DFT results

- La3Ir2Zn9 (space group Immm, #71): DFT (r2SCAN) reflectivity at 450 nm 51 %, reflectivity at 550 nm 55 %, reflectivity at 633 nm 56 %, reflectivity at 650 nm 58 %
- La2NiPuO8 (space group P-1, #2): r2SCAN+U electron effective mass at 19° from the normal to the ab plane 0.98 m_0, electron effective mass along a direction 17° from [1−10] 2.0 m_0, electron effective mass along a direction 17° from [110] 3.2 m_0
- Sr2AgHfS5 (space group Cmc2_1, #36): hybrid DFT (HSE06) calculated energy band gap 0.00 eV
- Pd3Cu2Au4 (space group C2/m, #12): DFT (r2SCAN) Pd 4d PDOS per atom integrated over occupied states 9.5, palladium 4d band centre (filled states only, Fermi level at zero) -2.35 eV, Cu 3d PDOS per atom integrated over occupied states 9.8, copper 3d band centre (filled states only, Fermi level at zero) -2.16 eV, Au 5d PDOS per atom integrated over occupied states 9.7, gold 5d band centre (filled states only, Fermi level at zero) -4.35 eV
- MgFeAlO4 (space group P4122): r2SCAN+U E_hull 16 meV atom⁻¹, density 4.10 g/cm^3
- PaAsSe (space group I4/mmm, #139): DFT (r2SCAN) enthalpy of formation -1.32 eV/atom
- BiInSnBr6 (space group P-31c): hybrid DFT (HSE06) calculated energy band gap 2.05 eV
- Ru2MoSi (space group P4/mmm, #123): DFT (r2SCAN) shortest Ru–Si bond length 2.48 Å, shortest Ru–Mo bond length 2.74 Å